First-principles data

TiRh₂, film, in (010) orientation,, about 12 Å thick, with tantalum in place of the outermost titanium
functional: v2-sregTM
near-Fermi-level density of states (DOS, window half-width ≈ 0.2 eV): 0.544 states/eV per atom

Y3Sb2S (P-3m1), (10-10) surface, 14.4 Å film
functional: DFT-PBEsol
remark: doubtful
near-Fermi-level density of states (DOS, window half-width ≈ 0.2 eV): 0.454 states/eV per atom